Simulation summary

## monoclinic HfO$_{2}$, Hf self-interstitial ($\mathrm{Hf_{i}}$), charge +3, spin 1/2, about C1 symmetry, nucleus: Hf with 7 O at 2.00 to 2.33 Å and 1 Hf at 2.56 Å, 2.56 Å from the atom with the most spin
PBEsol on HSE06 geometries results
remark: hardly checked against measurements for such a metal; the orbital term is left out, and may be large; the isotropic part lacks core polarization
Hf-177 isotropic HFCC: 19.5 MHz
¹⁷⁷Hf anisotropic hyperfine parameter b (A∥ = a + 2b): 13.8 MHz